| Crystal | System | Theory | Range of ¹²¹Sb isomer shifts across sites [mm/s] | Quadrupolar coupling at the ¹²¹Sb nucleus [mm/s] |
|---|---|---|---|---|
| ullmannite-type PdSbSe | element: Sb | r2SCAN | 0.00 | 11.72 |